Simulation summary

Crystal; Space group; Case; Method; Result
Ga₂Mn₂Se₅; -; 2D sheet, two layers, parallel, Se over Se; r²SCAN; total magnetic moment per atom 1.1 μB per atom
Ni₃Co₂Fe₃Mo₂; Pm, #6; 1 + 1 superlattice; MACE-MPA-0 (machine-learned potential); bulk modulus B_0 190 GPa
L12 TiPt3; Pm-3m; -; r²SCAN+SOC; heat of formation -0.9 eV per atom
Ir₃Ru₃V₂; R3̄m, #166; 2 + 2 superlattice; r²SCAN; heat of formation -0.3 eV per atom